DFT results

GaBiO3 (Cm) was studied in r2SCAN+rVV10, where its calculated band gap equals 2.54 eV.

VHfI6 (P-31m) was studied in r2SCAN+rVV10, where its calculated band gap equals 1.42 eV.

Ru2LaAsP (P4/nmm) was studied in r2SCAN, where its calculated band gap equals 0.00 eV.

Within HSE06, BaFeO3H (Ima2) is found to have a calculated band gap of 3.54 eV.